DFT results

compound, system, theory, remark, isotropic hyperfine constant a(²⁵Mg) [MHz], ²⁵Mg axial hyperfine parameter b (A∥ = a + 2b) [MHz]
magnesia (MgO), "Rh at the Mg position, charge +2, spin 1/2, about D4h symmetry, nucleus: Mg with 6 O at 2.05 to 2.15 Å, 3.03 Å from the atom with the most spin, mean of 4 alike", PBEsol on HSE06 geometries, the isotropic part lacks core polarization, -1.89, -0.40